{"compound": "a shorted capacitor of tetragonal (P4mm) PbZr0.5Ti0.5O3 (001) between Au(001) electrodes", "system": "16 cation planes thick, ending in (Zr,Ti)O2 below and PbO above, ordered alloy, fcc Au strained to fit the film, abrupt single-domain model", "method": "RPBE on r2SCAN+rVV10 geometries", "remark": "not checked against measurements", "energy per unit area for upward polarization relative to downward [J m⁻²]": -1.03}
{"compound": "monoclinic HfO2", "space_group": "No. 14", "system": "Cu(i)–In(Hf) complex, charge -1, spin 1/2, about C1 symmetry, nucleus: Hf with 7 O at 2.04 to 2.28 Å, 4.36 Å from the atom with the most spin", "method": "DD-PBE0 on HSE06 geometries", "remark": "hardly checked against measurements for such a metal; this charge is never the stable one; the orbital term is left out, and may be large; the isotropic part lacks core polarization", "¹⁷⁷Hf Fermi contact hyperfine interaction [MHz]": 40.2, "dipolar ¹⁷⁷Hf hyperfine coupling constant T (A∥ = a_iso + 2T) [MHz]": 1.18}